compound; symmetry; case; method; remark; result
4H-SiC; P63mc; B on Si's site next to interstitial F; DFT-r2SCAN; B_Si–F_i can rearrange into a lower defect; "metastable acceptor ionization energy (0/-1) 2.23 eV; metastable (-1/-2) double acceptor level above the valence band 1.26 eV"
Sr2Bi2O2Se3; C2/m, #12; Sr-on-Bi antisite defect, at the allowed chemical potentials that minimize its formation energy; r2SCAN with HSE06 band edges; -; formation energy ΔEf with the Fermi level at the center of the bandgap 0.10 eV